Ag₂SiO₃ (silver metasilicate) (P2₁/c), temperature: 300 | r2SCAN meta-GGA | lattice thermal conductivity in its best direction at 300 K by the Boltzmann equation in r2SCAN: 1.24 W/(m K) | mean lattice thermal conductivity with one isotope of each element at 300 K by the Boltzmann equation in r2SCAN: 1.00 W/(m K) | share of the heat-carrying phonons' scattering that is by four-phonon collisions at 300 K by the Boltzmann equation in r2SCAN: 13.7 % | free path beyond which half of the heat is carried at 300 K by the Boltzmann equation in r2SCAN: 8.5 nm | lattice thermal conductivity along a at 300 K by the Boltzmann equation in r2SCAN: 0.71 W/(m K) | lattice thermal conductivity along b at 300 K by the Boltzmann equation in r2SCAN: 1.04 W/(m K)
GePoO₄ (I4₁/a), temperature: 300 | r2SCAN meta-GGA | lattice thermal conductivity in its best direction at 300 K by the Boltzmann equation in r2SCAN: 3.80 W/(m K) | mean lattice thermal conductivity with one isotope of each element at 300 K by the Boltzmann equation in r2SCAN: 3.51 W/(m K) | share of the heat-carrying phonons' scattering that is by four-phonon collisions at 300 K by the Boltzmann equation in r2SCAN: 9.8 % | free path beyond which half of the heat is carried at 300 K by the Boltzmann equation in r2SCAN: 5.9 nm | lattice thermal conductivity along a at 300 K by the Boltzmann equation in r2SCAN: 3.80 W/(m K) | lattice thermal conductivity along b at 300 K by the Boltzmann equation in r2SCAN: 3.80 W/(m K)
norbergite-type Al₃BO₆, temperature: 300, grain: 20 | r2SCAN meta-GGA | lattice thermal conductivity in its best direction at 300 K by the Boltzmann equation in r2SCAN: 17.99 W/(m K) | mean lattice thermal conductivity with one isotope of each element at 300 K by the Boltzmann equation in r2SCAN: 15.24 W/(m K) | share of the heat-carrying phonons' scattering that is by four-phonon collisions at 300 K by the Boltzmann equation in r2SCAN: 3.2 % | free path beyond which half of the heat is carried at 300 K by the Boltzmann equation in r2SCAN: 39.0 nm | lattice thermal conductivity along a at 300 K by the Boltzmann equation in r2SCAN: 17.99 W/(m K) | lattice thermal conductivity along b at 300 K by the Boltzmann equation in r2SCAN: 12.79 W/(m K)
RbBaYWO6 (P4/nmm) | r2SCAN meta-GGA | lattice thermal conductivity in its best direction at 300 K by the Boltzmann equation in r2SCAN: 5.80 W/(m K)
Ba2AuP (Fm-3m), temperature: 300 | r2SCAN+rVV10 | lattice thermal conductivity in its best direction at 300 K by the Boltzmann equation in r2SCAN: 1.27 W/(m K) | mean lattice thermal conductivity with one isotope of each element at 300 K by the Boltzmann equation in r2SCAN: 1.28 W/(m K) | share of the heat-carrying phonons' scattering that is by four-phonon collisions at 300 K by the Boltzmann equation in r2SCAN: 14.7 % | free path beyond which half of the heat is carried at 300 K by the Boltzmann equation in r2SCAN: 5.3 nm | lattice thermal conductivity along a at 300 K by the Boltzmann equation in r2SCAN: 1.27 W/(m K) | lattice thermal conductivity along b at 300 K by the Boltzmann equation in r2SCAN: 1.27 W/(m K)
In₁₆O₁₇ (Cm), temperature: 300 | r2SCAN meta-GGA | lattice thermal conductivity in its best direction at 300 K by the Boltzmann equation in r2SCAN: 3.23 W/(m K) | mean lattice thermal conductivity with one isotope of each element at 300 K by the Boltzmann equation in r2SCAN: 2.44 W/(m K) | share of the heat-carrying phonons' scattering that is by four-phonon collisions at 300 K by the Boltzmann equation in r2SCAN: 35.6 % | free path beyond which half of the heat is carried at 300 K by the Boltzmann equation in r2SCAN: 9.1 nm | lattice thermal conductivity along a at 300 K by the Boltzmann equation in r2SCAN: 2.99 W/(m K) | lattice thermal conductivity along b at 300 K by the Boltzmann equation in r2SCAN: 1.09 W/(m K)
CsSn₃BiSb₂ (Pnma), temperature: 300 | r2SCAN meta-GGA | lattice thermal conductivity in its best direction at 300 K by the Boltzmann equation in r2SCAN: 1.75 W/(m K) | mean lattice thermal conductivity with one isotope of each element at 300 K by the Boltzmann equation in r2SCAN: 0.79 W/(m K) | share of the heat-carrying phonons' scattering that is by four-phonon collisions at 300 K by the Boltzmann equation in r2SCAN: 15.2 % | free path beyond which half of the heat is carried at 300 K by the Boltzmann equation in r2SCAN: 12.7 nm | lattice thermal conductivity along a at 300 K by the Boltzmann equation in r2SCAN: 0.41 W/(m K) | lattice thermal conductivity along b at 300 K by the Boltzmann equation in r2SCAN: 1.75 W/(m K)
CuBe₂BS₄ (Pmn2₁) | r2SCAN+rVV10 | lattice thermal conductivity in its best direction at 300 K by the Boltzmann equation in r2SCAN: 21.14 W/(m K)
ZnBeS₂ (P4̄m2), temperature: 300 | r2SCAN meta-GGA | lattice thermal conductivity in its best direction at 300 K by the Boltzmann equation in r2SCAN: 31.05 W/(m K) | mean lattice thermal conductivity with one isotope of each element at 300 K by the Boltzmann equation in r2SCAN: 30.27 W/(m K) | share of the heat-carrying phonons' scattering that is by four-phonon collisions at 300 K by the Boltzmann equation in r2SCAN: 7.1 % | free path beyond which half of the heat is carried at 300 K by the Boltzmann equation in r2SCAN: 139.4 nm | lattice thermal conductivity along a at 300 K by the Boltzmann equation in r2SCAN: 31.05 W/(m K) | lattice thermal conductivity along b at 300 K by the Boltzmann equation in r2SCAN: 31.05 W/(m K)
NaInSb₂ (P4̄2₁m), temperature: 300 | r2SCAN+rVV10 | lattice thermal conductivity in its best direction at 300 K by the Boltzmann equation in r2SCAN: 1.67 W/(m K) | mean lattice thermal conductivity with one isotope of each element at 300 K by the Boltzmann equation in r2SCAN: 1.30 W/(m K) | share of the heat-carrying phonons' scattering that is by four-phonon collisions at 300 K by the Boltzmann equation in r2SCAN: 11.6 % | free path beyond which half of the heat is carried at 300 K by the Boltzmann equation in r2SCAN: 28.2 nm | lattice thermal conductivity along a at 300 K by the Boltzmann equation in r2SCAN: 1.67 W/(m K) | lattice thermal conductivity along b at 300 K by the Boltzmann equation in r2SCAN: 1.67 W/(m K)
CuAu-I GaAlAs₂, temperature: 300 | r2SCAN meta-GGA | lattice thermal conductivity in its best direction at 300 K by the Boltzmann equation in r2SCAN: 45.21 W/(m K) | mean lattice thermal conductivity with one isotope of each element at 300 K by the Boltzmann equation in r2SCAN: 43.88 W/(m K) | share of the heat-carrying phonons' scattering that is by four-phonon collisions at 300 K by the Boltzmann equation in r2SCAN: 10.0 % | free path beyond which half of the heat is carried at 300 K by the Boltzmann equation in r2SCAN: 240.9 nm | lattice thermal conductivity along a at 300 K by the Boltzmann equation in r2SCAN: 45.21 W/(m K) | lattice thermal conductivity along b at 300 K by the Boltzmann equation in r2SCAN: 45.21 W/(m K) [experiment: Al0.5Ga0.5As (alloy, F-43m): thermal conductivity = 11 W/(m K) (alloy)]
InSbS (C2/m) | r2SCAN+rVV10 | lattice thermal conductivity in its best direction at 300 K by the Boltzmann equation in r2SCAN: 9.76 W/(m K)
IrGeAs (Pmn2₁), temperature: 300 | r2SCAN+rVV10 | lattice thermal conductivity in its best direction at 300 K by the Boltzmann equation in r2SCAN: 24.05 W/(m K) | mean lattice thermal conductivity with one isotope of each element at 300 K by the Boltzmann equation in r2SCAN: 22.46 W/(m K) | share of the heat-carrying phonons' scattering that is by four-phonon collisions at 300 K by the Boltzmann equation in r2SCAN: 2.9 % | free path beyond which half of the heat is carried at 300 K by the Boltzmann equation in r2SCAN: 82.8 nm | lattice thermal conductivity along a at 300 K by the Boltzmann equation in r2SCAN: 20.98 W/(m K) | lattice thermal conductivity along b at 300 K by the Boltzmann equation in r2SCAN: 20.56 W/(m K)
half-Heusler NbIrGe, temperature: 300, grain: 20 | r2SCAN+rVV10 | lattice thermal conductivity in its best direction at 300 K by the Boltzmann equation in r2SCAN: 33.23 W/(m K) | mean lattice thermal conductivity with one isotope of each element at 300 K by the Boltzmann equation in r2SCAN: 35.12 W/(m K) | share of the heat-carrying phonons' scattering that is by four-phonon collisions at 300 K by the Boltzmann equation in r2SCAN: 3.5 % | free path beyond which half of the heat is carried at 300 K by the Boltzmann equation in r2SCAN: 70.1 nm | lattice thermal conductivity along a at 300 K by the Boltzmann equation in r2SCAN: 33.23 W/(m K) | lattice thermal conductivity along b at 300 K by the Boltzmann equation in r2SCAN: 33.23 W/(m K)
Cu₆V₂SeS₇ (R3m), temperature: 300, grain: 50 | r2SCAN+rVV10 | lattice thermal conductivity in its best direction at 300 K by the Boltzmann equation in r2SCAN: 9.63 W/(m K) | mean lattice thermal conductivity with one isotope of each element at 300 K by the Boltzmann equation in r2SCAN: 9.19 W/(m K) | share of the heat-carrying phonons' scattering that is by four-phonon collisions at 300 K by the Boltzmann equation in r2SCAN: 11.7 % | free path beyond which half of the heat is carried at 300 K by the Boltzmann equation in r2SCAN: 157.7 nm | lattice thermal conductivity along a at 300 K by the Boltzmann equation in r2SCAN: 8.79 W/(m K) | lattice thermal conductivity along b at 300 K by the Boltzmann equation in r2SCAN: 8.79 W/(m K)
Ge₄TeO₁₁ (P1̄), temperature: 300 | r2SCAN meta-GGA | lattice thermal conductivity in its best direction at 300 K by the Boltzmann equation in r2SCAN: 15.14 W/(m K) | mean lattice thermal conductivity with one isotope of each element at 300 K by the Boltzmann equation in r2SCAN: 13.02 W/(m K) | share of the heat-carrying phonons' scattering that is by four-phonon collisions at 300 K by the Boltzmann equation in r2SCAN: 2.8 % | free path beyond which half of the heat is carried at 300 K by the Boltzmann equation in r2SCAN: 62.2 nm | lattice thermal conductivity along a at 300 K by the Boltzmann equation in r2SCAN: 10.64 W/(m K) | lattice thermal conductivity along b at 300 K by the Boltzmann equation in r2SCAN: 13.16 W/(m K)
Bi₂Ti₂O₇ (bismuth pyrotitanate) (P2₁), temperature: 300 | r2SCAN meta-GGA | lattice thermal conductivity in its best direction at 300 K by the Boltzmann equation in r2SCAN: 1.85 W/(m K) | mean lattice thermal conductivity with one isotope of each element at 300 K by the Boltzmann equation in r2SCAN: 1.37 W/(m K) | share of the heat-carrying phonons' scattering that is by four-phonon collisions at 300 K by the Boltzmann equation in r2SCAN: 14.4 % | free path beyond which half of the heat is carried at 300 K by the Boltzmann equation in r2SCAN: 9.7 nm | lattice thermal conductivity along a at 300 K by the Boltzmann equation in r2SCAN: 1.85 W/(m K) | lattice thermal conductivity along b at 300 K by the Boltzmann equation in r2SCAN: 1.16 W/(m K)
ZnCoS₂ (P4̄m2), temperature: 300 | r2SCAN+rVV10 (remark: without scattering by spins) | lattice thermal conductivity in its best direction at 300 K by the Boltzmann equation in r2SCAN: 45.24 W/(m K) | mean lattice thermal conductivity with one isotope of each element at 300 K by the Boltzmann equation in r2SCAN: 47.61 W/(m K) | lattice thermal conductivity along a at 300 K by the Boltzmann equation in r2SCAN: 45.24 W/(m K) | lattice thermal conductivity along b at 300 K by the Boltzmann equation in r2SCAN: 45.24 W/(m K) | lattice thermal conductivity along c at 300 K by the Boltzmann equation in r2SCAN: 40.22 W/(m K)
NaYSnTe₃ (Imm2), temperature: 300 | r2SCAN+rVV10 | lattice thermal conductivity in its best direction at 300 K by the Boltzmann equation in r2SCAN: 3.28 W/(m K) | mean lattice thermal conductivity with one isotope of each element at 300 K by the Boltzmann equation in r2SCAN: 1.91 W/(m K) | share of the heat-carrying phonons' scattering that is by four-phonon collisions at 300 K by the Boltzmann equation in r2SCAN: 17.6 % | free path beyond which half of the heat is carried at 300 K by the Boltzmann equation in r2SCAN: 10.5 nm | lattice thermal conductivity along a at 300 K by the Boltzmann equation in r2SCAN: 1.51 W/(m K) | lattice thermal conductivity along b at 300 K by the Boltzmann equation in r2SCAN: 3.28 W/(m K)
Ca3Mg2O2N2 (R-3m), temperature: 300, grain: 20 | r2SCAN meta-GGA | lattice thermal conductivity in its best direction at 300 K by the Boltzmann equation in r2SCAN: 12.84 W/(m K) | mean lattice thermal conductivity with one isotope of each element at 300 K by the Boltzmann equation in r2SCAN: 12.05 W/(m K) | share of the heat-carrying phonons' scattering that is by four-phonon collisions at 300 K by the Boltzmann equation in r2SCAN: 9.4 % | free path beyond which half of the heat is carried at 300 K by the Boltzmann equation in r2SCAN: 17.3 nm | lattice thermal conductivity along a at 300 K by the Boltzmann equation in r2SCAN: 12.84 W/(m K) | lattice thermal conductivity along b at 300 K by the Boltzmann equation in r2SCAN: 12.84 W/(m K)
Li2SiO3 (Cmc21), temperature: 300 | r2SCAN meta-GGA | lattice thermal conductivity in its best direction at 300 K by the Boltzmann equation in r2SCAN: 15.86 W/(m K) | mean lattice thermal conductivity with one isotope of each element at 300 K by the Boltzmann equation in r2SCAN: 13.50 W/(m K) | share of the heat-carrying phonons' scattering that is by four-phonon collisions at 300 K by the Boltzmann equation in r2SCAN: 7.0 % | free path beyond which half of the heat is carried at 300 K by the Boltzmann equation in r2SCAN: 46.5 nm | lattice thermal conductivity along a at 300 K by the Boltzmann equation in r2SCAN: 11.24 W/(m K) | lattice thermal conductivity along b at 300 K by the Boltzmann equation in r2SCAN: 12.84 W/(m K)
TaFeAs (F4̄3m), temperature: 300 | r2SCAN meta-GGA | lattice thermal conductivity in its best direction at 300 K by the Boltzmann equation in r2SCAN: 28.19 W/(m K) | mean lattice thermal conductivity with one isotope of each element at 300 K by the Boltzmann equation in r2SCAN: 28.24 W/(m K) | share of the heat-carrying phonons' scattering that is by four-phonon collisions at 300 K by the Boltzmann equation in r2SCAN: 2.0 % | free path beyond which half of the heat is carried at 300 K by the Boltzmann equation in r2SCAN: 89.5 nm | lattice thermal conductivity along a at 300 K by the Boltzmann equation in r2SCAN: 28.19 W/(m K) | lattice thermal conductivity along b at 300 K by the Boltzmann equation in r2SCAN: 28.19 W/(m K)
Pd₂TiO₆ (P2₁/m), temperature: 300 | r2SCAN meta-GGA | lattice thermal conductivity in its best direction at 300 K by the Boltzmann equation in r2SCAN: 45.31 W/(m K) | mean lattice thermal conductivity with one isotope of each element at 300 K by the Boltzmann equation in r2SCAN: 23.11 W/(m K) | share of the heat-carrying phonons' scattering that is by four-phonon collisions at 300 K by the Boltzmann equation in r2SCAN: 7.4 % | free path beyond which half of the heat is carried at 300 K by the Boltzmann equation in r2SCAN: 73.6 nm | lattice thermal conductivity along a at 300 K by the Boltzmann equation in r2SCAN: 15.54 W/(m K) | lattice thermal conductivity along b at 300 K by the Boltzmann equation in r2SCAN: 45.31 W/(m K)
CrMoN₄ (Pmmn), temperature: 300 | r2SCAN meta-GGA | lattice thermal conductivity in its best direction at 300 K by the Boltzmann equation in r2SCAN: 111.69 W/(m K) | mean lattice thermal conductivity with one isotope of each element at 300 K by the Boltzmann equation in r2SCAN: 119.56 W/(m K) | share of the heat-carrying phonons' scattering that is by four-phonon collisions at 300 K by the Boltzmann equation in r2SCAN: 0.5 % | free path beyond which half of the heat is carried at 300 K by the Boltzmann equation in r2SCAN: 211.8 nm | lattice thermal conductivity along a at 300 K by the Boltzmann equation in r2SCAN: 104.99 W/(m K) | lattice thermal conductivity along b at 300 K by the Boltzmann equation in r2SCAN: 111.69 W/(m K)
MgAl2Te4 (I-42m) | r2SCAN+rVV10 | lattice thermal conductivity in its best direction at 300 K by the Boltzmann equation in r2SCAN: 9.48 W/(m K)
KInSiTe4 (I222), temperature: 300 | r2SCAN meta-GGA | lattice thermal conductivity in its best direction at 300 K by the Boltzmann equation in r2SCAN: 1.67 W/(m K) | mean lattice thermal conductivity with one isotope of each element at 300 K by the Boltzmann equation in r2SCAN: 0.81 W/(m K) | share of the heat-carrying phonons' scattering that is by four-phonon collisions at 300 K by the Boltzmann equation in r2SCAN: 19.9 % | free path beyond which half of the heat is carried at 300 K by the Boltzmann equation in r2SCAN: 14.2 nm | lattice thermal conductivity along a at 300 K by the Boltzmann equation in r2SCAN: 0.33 W/(m K) | lattice thermal conductivity along b at 300 K by the Boltzmann equation in r2SCAN: 0.39 W/(m K)
AlSi₂C₄P (I4̄2m), temperature: 300, grain: 20 | r2SCAN meta-GGA | lattice thermal conductivity in its best direction at 300 K by the Boltzmann equation in r2SCAN: 299.12 W/(m K) | mean lattice thermal conductivity with one isotope of each element at 300 K by the Boltzmann equation in r2SCAN: 306.21 W/(m K) | share of the heat-carrying phonons' scattering that is by four-phonon collisions at 300 K by the Boltzmann equation in r2SCAN: 1.3 % | free path beyond which half of the heat is carried at 300 K by the Boltzmann equation in r2SCAN: 414.1 nm | lattice thermal conductivity along a at 300 K by the Boltzmann equation in r2SCAN: 299.12 W/(m K) | lattice thermal conductivity along b at 300 K by the Boltzmann equation in r2SCAN: 299.12 W/(m K)
Cs₄Cd₂GeSiTe₈ (P4̄2m) | r2SCAN+rVV10 | lattice thermal conductivity in its best direction at 300 K by the Boltzmann equation in r2SCAN: 1.28 W/(m K)
MgPtTeO6 (P321) | r2SCAN meta-GGA | lattice thermal conductivity in its best direction at 300 K by the Boltzmann equation in r2SCAN: 26.01 W/(m K)
HgZn2Be7Te10 (C2) | r2SCAN+rVV10 | lattice thermal conductivity in its best direction at 300 K by the Boltzmann equation in r2SCAN: 6.43 W/(m K)
Ge4Se3S (P-1) | r2SCAN+rVV10 | lattice thermal conductivity in its best direction at 300 K by the Boltzmann equation in r2SCAN: 7.07 W/(m K)
chalcopyrite ZnSiSb₂, temperature: 300 | r2SCAN meta-GGA | lattice thermal conductivity in its best direction at 300 K by the Boltzmann equation in r2SCAN: 20.99 W/(m K) | mean lattice thermal conductivity with one isotope of each element at 300 K by the Boltzmann equation in r2SCAN: 21.15 W/(m K) | share of the heat-carrying phonons' scattering that is by four-phonon collisions at 300 K by the Boltzmann equation in r2SCAN: 13.1 % | free path beyond which half of the heat is carried at 300 K by the Boltzmann equation in r2SCAN: 411.3 nm | lattice thermal conductivity along a at 300 K by the Boltzmann equation in r2SCAN: 20.99 W/(m K) | lattice thermal conductivity along b at 300 K by the Boltzmann equation in r2SCAN: 20.99 W/(m K)